Simulation summary

MgNiCuSn (space group F-43m, cubic) / PET-OMat-S (machine-learned potential) / v_L (polycrystal) 4.443 km/s / polycrystalline shear wave velocity 2.148 km/s / θ_D from elastic constants 289.4 K
Ca3SnPb2Te6 (space group C2/m, monoclinic) / DFT-PBEsol / v_L (polycrystal) 3.523 km/s / polycrystalline shear wave velocity 1.997 km/s / θ_D from elastic constants 208.1 K
Ga2AlSb2As (space group Imm2, orthorhombic) / DFT-PBEsol / v_L (polycrystal) 4.515 km/s / polycrystalline shear wave velocity 2.586 km/s / θ_D from elastic constants 286.3 K
gallium antimonide (GaSb) (space group R-3m, rhombohedral) / DFT-PBEsol / v_L (polycrystal) 3.997 km/s / polycrystalline shear wave velocity 2.279 km/s / θ_D from elastic constants 246.0 K; vs expt.: GaSb (F-43m): longitudinal speed of sound = 4.26 km/s (298 K), transverse speed of sound = 2.52 km/s, Debye temperature = 266 K